Computed values

1. V3S(110) deposited on Ga(001): r2SCAN+rVV10 W_sep 2.52 J/m², shortest interatomic distance across the interface 2.51 Å, contact potential difference -0.133 eV
2. Ti2O3(01-12) deposited on Gd3NbO7(010): r2SCAN+rVV10 (remark: this method failed a lab check: work of separation) W_sep 1.25 J/m²
3. TaO2(100) deposited on Rb2Se3(110): r2SCAN+rVV10 (remark: this method failed a lab check: work of separation) W_sep 0.901 J/m²
4. CaGeN2(110) deposited on Sb2Te3(0001): r2SCAN+rVV10 W_sep 0.379 J/m², shortest interatomic distance across the interface 3.22 Å, interface dipole barrier -0.269 eV